First-principles data

WPt5 (space group R32); HSE06 hybrid DFT; computed electronic band gap: 0.00 eV